{"formula": "rhombohedral UMg3Ni8", "sg": "R3m", "case": "(11-20) face", "xc": "r²SCAN", "γ_surf [J m⁻²]": 1.85}
{"formula": "monoclinic Li4Ca3Si2N6", "sg": "C2/m", "case": "(100) face", "xc": "r²SCAN", "γ_surf [J m⁻²]": 1.33}
{"formula": "orthorhombic ZrRuZn4", "sg": "Cmcm", "case": "(010) face", "xc": "r²SCAN", "remark": "perhaps lowered by a distortion", "γ_surf [J m⁻²]": 1.03}
{"formula": "SrTeO4", "sg": "I41/a", "case": "(114) surface", "xc": "r²SCAN", "γ_surf [J m⁻²]": 0.72}
{"formula": "Hf5AgSn3", "sg": "P63/mcm", "case": "(11-22) surface", "xc": "r²SCAN", "γ_surf [J m⁻²]": 1.53}
{"formula": "Fe3Pd4Cu", "sg": "P4/mmm", "case": "(001) surface", "xc": "r²SCAN", "γ_surf [J m⁻²]": 1.90}
{"formula": "hexagonal ZnSc3N2", "sg": "P6_3/mmc", "case": "(10-11) face", "xc": "r²SCAN", "γ_surf [J m⁻²]": 1.39}
{"formula": "tetragonal CsCu4S3", "sg": "P4/mmm", "case": "(103) face", "xc": "r²SCAN", "remark": "perhaps lowered by a distortion", "γ_surf [J m⁻²]": 0.29}